Computed values

VOF (P212121), couplings: orders-hse06, transition: Curie, tesla: 5 / classical Monte Carlo in a field (on HSE06's couplings and r2SCAN+U's moments) / ΔS_max magnitude (0–5 T): 10.0 J/(kg K) / volumetric ΔS_max magnitude (0–5 T): 47 mJ/(cm³ K)